formula & symmetry & case & functional & result \\
\hline
Tl₃ErSb₂S₆ & C2/m & 121Sb Mössbauer spectrum & r2SCAN+rVV10 & chemical isomer shift of antimony with respect to InSb -8.55 mm/s; antimony nuclear quadrupole coupling e²Qq 0.33 mm/s; main component Vzz of the EFG tensor at Sb -0.74 ×10²¹ V/m²; asymmetry parameter of the electric field gradient at Sb 0.04 \\
LiTl2CdCl5 & Cmc21 & - & r2SCAN+rVV10 & chlorine 3p band centre (filled states only, valence band top at zero) -2.32 eV \\
Na₂PaI₈ & C2/m & - & r2SCAN+rVV10 & D(EF) with spin-orbit interaction 0.05 per eV per atom \\
Ba₂SrCaCu & P4/mmm & - & r²SCAN & hyperbolic bandwidth 0.00 eV; average imaginary part of the interband relative permittivity (800–2500 nm) 28 \\
YZrP₂ & R3̄m & - & r²SCAN & Fermi-level DOS projected onto Y 4d orbitals (per eV per Y atom) 0.34; Fermi-level DOS projected onto Zr 4d orbitals (per eV per Zr atom) 0.88; Fermi-level DOS projected onto P 3p orbitals (per eV per P atom) 0.12 \\
K₂Zn₂BiAs & P6̄m2 & - & r2SCAN+rVV10 & abs(CQ) for Bi 113 MHz; highest ν_NQR(Bi) 18.9 MHz; main component Vzz of the EFG tensor at As -14.0 ×10²¹ V/m²; asymmetry parameter of the electric field gradient at As 0.00; abs(CQ) for As 105 MHz; highest ν_NQR(As) 52.5 MHz \\
Hf2Pd9Al & P4/mmm & - & r²SCAN & D(EF) 0.22 per eV per atom \\
Na₃Cr₃TiSe₈ & R3̄m & - & r2SCAN shifted to the HSE06 gap & theoretical excess of the optical onset over the energy gap 0.13 eV; E_onset (direct absorption, α = 10/μm) 1.32 eV; 589 nm absorption coefficient due to k-conserving transitions 8.7 per μm; ideal solar cell efficiency for a 0.5 μm thick absorber with direct absorption only 28.3 % \\
ordered AcGa₀.₅Al₀.₅O₃ & Fm3̄m & - & r²SCAN & CBM effective mass 0.46 m_e \\
SrThP₂S₈ & P4₂/mbc & - & r2SCAN+rVV10 & dE_g/dP 14.0 meV/GPa; theoretical bandgap volume deformation potential αV -0.47 eV; theoretical dE_g^dir/d ln V -0.61 eV; K 33.5 GPa \\
MgTiPd2Ga2 & P-3m1 & - & r²SCAN & number of 3d electrons per titanium atom in filled states 2.9; band center ε_3d − EF of occupied Ti states -1.71 eV; number of 4d electrons per palladium atom in filled states 9.3; band center ε_4d − EF of occupied Pd states -3.62 eV; number of 4s electrons per gallium atom in filled states 1.3; band center ε_4s − EF of occupied Ga states -6.79 eV \\
Hf₂AuGa₃ & Cm & - & r²SCAN & formation energy from the elements -0.51 eV atom⁻¹ \\